DFT results

With r²SCAN+rVV10, we obtain for tetragonal (P42/nmc) Hf0.5Zr0.5O2 with Ga on 3.12% of the cation sites and F on 1.56% of the anion sites (stress-free, one quasi-random Zr16Hf15GaO63F cell) a mean Bader charge of Ga of 2.00 e, a mean Bader charge of Hf of 2.74 e, a mean Bader charge of Zr of 2.70 e, a mean Bader charge of O of -1.36 e and a mean Bader charge of F of -0.81 e. Calculations on gallium on the carbon site (GaC) in 3C-SiC (atoms exchanged with reservoirs of the pure elements) with r²SCAN with HSE06 band edges (remark: not converged with the cell's size; not checked against measurements) yield a formation energy with Fermi level in mid gap of 6.37 eV and a most stable charge with Fermi level in mid gap of 1 e. With DFT (PBEsol), we obtain for the step along [0001] on the (10-10) surface of Ru (P63/mmc) (unreconstructed, terrace ending in a close pair of planes, one layer high, from the vicinal (3-1-20) surface with terraces 6.7 Å wide, second lowest-energy edge termination in PBEsol, whose least coordinated atom is Ru with 5 neighbours, for the Ru atom with 8 neighbours within 3.15 Å) an outward displacement from the bulk site (normal to the vicinal surface) of -0.12 Å, a mean change in its bond lengths from the bulk of -1.1 % and a centre of its occupied d states (relative to the Fermi level) of -2.64 eV. With r²SCAN ΔSCF on r²SCAN+rVV10 geometries, we obtain for a surface In atom (bonded to 5 O; 1.5 Å below the adsorbate-free surface's top heavy atom) beside the adsorbed product of the step O-H* + Hf(NMe2)4 → O-Hf(NMe2)3* + HNMe2 on hydroxylated bixbyite In2O3(111) substrate with 3.4 × 10¹⁴ bridging OH groups/cm² (adsorbed at an areal density of 0.56/nm²) (remark: its lab check passed, but had no case like this; its calibration, in a metal, may not carry over; the product may have lower forms; less sure, as electrons probably drifted into a level that the hole pulls down) a core-level In 3d5/2 binding energy (from the vacuum level of the adsorbate-free surface, calibrated to one measured line) of 448.74 eV.